Computed values

Q: What does DFT (r2SCAN) give for an O vacancy with 2 Al in place of 2 Hf beside it near the interface of amorphous HfO2 on amorphous InGaZnO4 (5.7 Å into the amorphous HfO2 from interface 1) (remark: one site in one model; the glass itself may hold the carrier; the defect moves or rebonds away from this site; includes a wider rearrangement of the stack; the same calculation in HSE06 missed its lab check)?
A: The trap energy ET − EV for the +2/0 transition, with respect to the a-InGaZnO4 valence band is 0.54 eV.

Task: estimate the TASK result for carbon on oxygen's site with extra hydrogen near the interface of amorphous SiO2 on amorphous InGaZnO4, model 2 (a-InGaZnO4 side of interface 1, d = 1.9 Å) (remark: one site in one model; a metastable level in HSE06; includes a wider rearrangement of the stack; an unsure charge correction; its depth differs with its charge; the same calculation in HSE06 missed its lab check).
Answer: trap energy ET − EV for the +4/+3 transition, with respect to the a-InGaZnO4 valence band 1.21 eV